Simulation summary

Q: What does hybrid DFT (HSE06) give for a H-for-O substitution (HO) (next to 1 Si) in Ge1 O8 Si2 Sn1 [P4̄, No. 81] (1 in 16)?
A: The calculated widest gap in the density of states around E_F is 2.180 eV, the calculated highest occupied to lowest unoccupied eigenvalue gap is 1.879 eV, the total spin moment per cell is 1 μB and the maximum local spin moment is 0.378 μB.

Q: What does DFT (r2SCAN) give for Hf substituting for Zr in YZrZn [Cmcm] (1 in 12)?
A: The lattice constant a is 3.409 Å, the lattice constant b is 15.95 Å, the unit cell dimension c is 5.004 Å, the doped-site bond distance d_avg, averaged over the 12 nearest neighbours is 3.226 Å and the change in average atomic volume is -0.183 %.

Q: What does BEEF-vdW give for Ir1 Sc6 Te2 [P6̄2m, No. 189]?
A: The V/N is 22.3 A^3/atom.

Q: What does DFT (r2SCAN) give for an Ag-for-Au substitution (AgAu) in Au1 Cu2 [P6₃/mmc, No. 194] (25% Ag)?
A: The DOS within ~0.4 eV of E_F is 0.299 states/eV per atom.

Q: What does DFT (r2SCAN) give for Ag1 Bi2 Cs3 K2 [C2/m, No. 12]?
A: The lattice constant a is 11.01 Å, the lattice constant b is 6.356 Å, the unit cell dimension c is 10.69 Å, the D_calc is 4.743 g/cm³, the average nearest-neighbour interatomic distance is 3.403 Å and the average nearest-neighbor distance around Ag (CN = 2) is 2.773 Å.

Q: What does DFT (PBEsol) give for a (112̄0)-oriented film of Al1 B2 (about 8 Å thick, with Zr for the outermost Al)?
A: The average nearest-neighbour interatomic distance is 1.910 Å, the height difference Δz between the highest and lowest atoms is 6.371 Å and the substituent–host nearest-neighbor distance in the film is 2.417 Å.

Task: estimate the DFT (PBEsol) result for a Rb-for-Ba substitution (RbBa) in scheelite-type BaWO₄ [I4₁/a, No. 88] (1 in 4).
Answer: substitution energy 5.50 eV

Q: What does hybrid DFT (HSE06) give for neutral S on the Se site (SSe) in S3 Sc4 Se1 [Cmmm, No. 65] (32-atom cell, from the pure elements) (remark: doubtful: it includes the strain energy of another functional's geometry)?
A: The E_f is -0.39 eV.

Q: What does hybrid DFT (HSE06) give for Al1 Ba1 Ga1 [P6̄m2, No. 187]?
A: The DOS within ~0.2 eV of E_F is 0.470 states/eV per atom and the average electron speed at the Fermi level is 3.990 10⁵ m/s.

Task: estimate the DFT (r2SCAN) result for a Mn-for-B substitution (MnB) in cubic BAs [F4̄3m, No. 216] (1 in 27).
Answer: lattice constant a 4.820 Å, doped-site bond distance d_avg, averaged over the 4 nearest neighbours 2.297 Å and change in average atomic volume 2.264 %

Q: What does DFT (r2SCAN) give for neutral La on the Ga site (LaGa) (site 2 of 3) in Ag1 Ga4 Ir3 La2 [P4̄m2, No. 115] (30-atom cell, from the pure elements)?
A: The E_f is 0.73 eV.

Q: What does hybrid DFT (HSE06) give for the Ag1 Ca2 In1 (110) surface [Fm3̄m, No. 225] (10.5 Å film)?
A: The workfunction is 3.21 eV.